Computed values

DFT (r2SCAN) gives Hf incorporated on the La sublattice (Hf_La) in trigonal cesium lanthanum lutetium sulfide Cs2LaLuS4 (No. 164) (substituted fraction x = 1/4) (remark: doubtful) a net spin magnetization integrated over the cell of 0.333 μB and a max. atomic spin moment m_s of 0.063 μB.

DFT (PBEsol) gives vanadium at a substitutional site (site 2 of 3) in open-framework silicon (Si24) (No. 63) (substituted fraction x = 1/36) a net spin magnetization integrated over the cell of 1 μB and a max. atomic spin moment m_s of 1.040 μB.

hybrid DFT (HSE06) gives Cr incorporated on the Nb sublattice (Cr_Nb) (site 1 of 2) in trigonal ordered NbW0.5Mo0.5Se4 (No. 156) (substituted fraction x = 1/8) a net spin magnetization integrated over the cell of 0.976 μB and a max. atomic spin moment m_s of 2.927 μB.

DFT (PBEsol) predicts that Sn incorporated on the Tl sublattice (Sn_Tl) in cubic rubidium sodium thallium fluoride Rb2NaTlF6 (No. 225) (substituted fraction x = 1/4) (remark: doubtful) has a net spin magnetization integrated over the cell of 0.381 μB and a max. atomic spin moment m_s of 0.028 μB.

MN12-SX gives Fe incorporated on the Cu sublattice (Fe_Cu) in 3R-cuprous aluminate (x_Fe = 25%) a net spin magnetization integrated over the cell of 3 μB and a max. atomic spin moment m_s of 2.921 μB.

mTASK gives a neutral As vacancy defect (v_As) (site 3 of 4) in trigonal Ga2AlPAs2 (No. 156) (cell size N_atoms = 48) (remark: doubtful) a net spin magnetization integrated over the cell of 1 μB.

BLYP predicts that Ru incorporated on the Ga sublattice (Ru_Ga) (site 2 of 2) in rhombohedral indium gallium phosphide In5Ga2P7 (No. 160) (substituted fraction x = 1/6) has a net spin magnetization integrated over the cell of 0.985 μB and a max. atomic spin moment m_s of 0.473 μB.

optB88-vdW+U predicts that Cu incorporated on the Zn sublattice (Cu_Zn) (site 3 of 3) in monoclinic zinc molybdenum oxide Zn3Mo2O9 (No. 11) (substituted fraction x = 1/6) has a net spin magnetization integrated over the cell of 1 μB and a max. atomic spin moment m_s of 0.705 μB.

DFT (PBEsol) predicts that a neutral P-on-S antisite defect (P_S) (site 1 of 3) in gamma-lithium thiophosphate (cell size N_atoms = 32) has a net spin magnetization integrated over the cell of 1 μB and a max. atomic spin moment m_s of 0.274 μB.

PBE0 gives Sn substituting for In (next to 3 P and 1 Sb) in In3GaP2Sb2 (P3m1) (8.33% Sn) (remark: doubtful) a net spin magnetization integrated over the cell of 0.000 μB and a max. atomic spin moment m_s of 0.000 μB.

r2SCAN+rVV10 gives Ru substituting for Ge in orthorhombic CuGeO3 (Pmma) (25% Ru) (remark: not the ground state; doubtful: the moment doesn't fit the electron count, so bands are partly filled on this k-mesh) a net spin magnetization integrated over the cell of 3.565 μB and a max. atomic spin moment m_s of 0.637 μB.

DFT (PBEsol) gives a neutral Ga vacancy defect (v_Ga) (site 6 of 8) in a sheet of ordered GaTe0.5Se0.25S0.25 (cell size N_atoms = 32) (remark: doubtful) a net spin magnetization integrated over the cell of 0.333 μB and a max. atomic spin moment m_s of 0.061 μB.